rev-vdW-DF2//r2SCAN+rVV10 predicts that the reaction O-H* + SiH2I2 → O-SiHI2* + H2 (first ligand exchange) on non-crystalline SiO₂ bearing 4.1 surface OH groups per nm² (periodic cell with a 1.45 nm² cross section) (remark: r2SCAN+rVV10 missed its lab check on barriers; a lower path may exist; one patch of a glass that a learned potential made) has a reaction barrier with respect to the adsorbed initial state of 1.33 eV, a ΔETS (vs. separated reactants) of 0.59 eV, a reverse activation energy relative to the adsorbed products of 1.85 eV and a maximum rise in energy from any state to a later one on the full reaction and desorption profile of 1.33 eV.
r2SCAN+rVV10 predicts that the etch step (*Si)Si(OH)3 + H2O(g) → *SiH + Si(OH)4(g) (H2O breaking the last Si-Si back bond; once the site has reacted with 2 H2O) on H-Si(111) surface with each top Si atom singly terminated (periodic slab with a lateral area of 1.15 nm²) (remark: this method missed its lab check on barriers) has an activation energy Ea with respect to the adsorbed reactant state of 1.39 eV and a ΔETS vs. isolated reactants of 0.87 eV.
r2SCAN+rVV10 predicts that the etch step F(g) → F (on the site's own Ge), with the surface's Ge-F parted (the first reaction of F• near the Ge-Si back bond of (*Si)GeF3; once the site has reacted with 2 F2) on Si₀.₅Ge₀.₅(100)(2×1) with one F per dimer atom (initial Ge site coordination: 3 F at 1.70/1.74/1.75 Å + 1 Si at 2.38 Å, A_cell = 1.22 nm²) (remark: this method missed its lab check on barriers; another bond may react more easily; no saddle was found; one random arrangement of the alloy; semilocal DFT tends to lower or remove radicals' barriers) has an activation barrier relative to the initial state of 0.00 eV.
optB88-vdW//r2SCAN+rVV10 gives the reaction Ru(PhEt)(Et-chd) → Ru(PhEt)* + Et-chd (Ru(PhEt)(Et-chd) = (1-ethyl-1,4-cyclohexadiene)(ethylbenzene)ruthenium) on amorphous Si₃N₄, surface groups: 4.3 NH₂/nm² + 4.3 NH/nm² (lateral cell area: 1.16 nm²) (remark: r2SCAN+rVV10 missed its lab check on barriers; a lower path may exist; an approximate top, which may be no true saddle; crowded by its periodic images; its edge-sharing tetrahedra may be unusually reactive; one patch of a glass that a learned potential made; the slab has a lower form) a reaction barrier from the adsorbed state of 2.12 eV.